At the r²SCAN+rVV10 level, Au(001) on LiTaO3(10−10) (lithium niobate structure) shows a spacing of 1.71 Å.
At the r²SCAN+rVV10 level, Sb2S3(100) on top of Ba2NF(10-14) shows a work of separation of 0.75 J/m², a shortest distance across of 1.96 Å and an interface dipole of 1.89 eV.
At the HSE06 + SOC level, the junction between ZnxMg1−xSe (x = 0.0625) and MgS1−xSex (x = 0.5), (001) orientation, at the in-plane lattice constant of InP shows an electron barrier from the first layer into the second of 0.140 eV, a hole barrier from the first layer into the second of 0.250 eV, a theoretical first layer's gap of 3.398 eV and a theoretical second layer's gap of 3.788 eV.
According to r²SCAN+rVV10 with HSE06 band edges, the Pd2Si(11-21)/rhombohedral LaAlO3(0001) contact (remark: this method failed a lab check: a barrier's change between two metals on one substrate) has an electron barrier of 0.99 eV and a hole barrier of 4.25 eV.
At the r²SCAN+rVV10 level, the W(110)/TaN-terminated Ta2N(10−11) (ε-Fe2N structure) interface shows a work of separation of 3.83 J/m², a work of adhesion (at most twice the metal's surface energy) of 3.83 J/m², a contact angle of 91 degrees and a spacing of 1.59 Å.
According to r²SCAN+rVV10, P4/mmm CoPt(001) on R-3m YOF(0001) (remark: this method failed a lab check: work of separation) has a work of separation of 0.65 J/m².
According to r²SCAN+rVV10 with HSE06 band edges, I4/m CsAgO(110) on R-3m CaCN2(11-20) has a valence offset (film less substrate) of -0.66 eV and a conduction offset (film less substrate) of -2.78 eV.
Measurements on MoSi2 on SiC (6H) find a Schottky barrier for electrons of 1 eV ((000-1) face, n-type, C-face, as-deposited sputtered contact). At the r²SCAN with HSE06 band edges level, MoSi2/4H-SiC(000-1) (remark: this method failed its lab check) shows an electron barrier of 1.47 eV and a hole barrier of 1.67 eV.